{"compound": "CHCHCHCC/Ir(100)", "method": "rev-vdW-DF2", "minimum bond length from adsorbed-species carbon to surface iridium [Å]": 1.98, "longest C–C bond in the adsorbed species [Å]": 1.46, "C–H bond distance in the adsorbate [Å]": 1.10}